When Ge5STe4 [Imm2] is calculated with GGA-PBEsol, the volume per atom is 25.0 Å3/atom. When RuAsTe [P21] is calculated with HSE, the computed band-gap energy is 1.50 eV. When NiZrO3 [R-3] is calculated with MACE-MPA-0 (machine-learned potential), the Voigt–Reuss–Hill shear modulus is 68.89 GPa, the E_VRH is 179.4 GPa, the C11 is 265.7 GPa, the C12 is 136.4 GPa, the C13 is 89.21 GPa and the C33 is 217.2 GPa. We ran PET-OMat-S (machine-learned potential) on Au3BaNi2 [P6/mmm] and found that its volume per atom is 19.6 Å3/atom.